monoclinic Cr1 Mo5 in C2/m, -0.5% [010] uniaxial strain; r2SCAN; longest distance from Cr to its first shell of neighbours: 2.667 Å; mean transverse strain: 0.124 %
triclinic Cr3 Se4 in P-1, +3% isotropic strain within the (001) plane; PBEsol; longest distance from Cr to its first shell of neighbours: 2.634 Å; strain normal to the (001) plane: -2.552 %
monoclinic C6 Cr3 Ti2 W1 in C2/m, -4.5% [010] uniaxial strain; r2SCAN; longest distance from Cr to its first shell of neighbours: 2.129 Å; mean transverse strain: 1.132 %
orthorhombic B2 Cr1 V1 in Amm2, +2.25% isotropic strain within the (001) plane; r2SCAN; longest distance from Cr to its first shell of neighbours: 2.275 Å; strain normal to the (001) plane: -0.944 %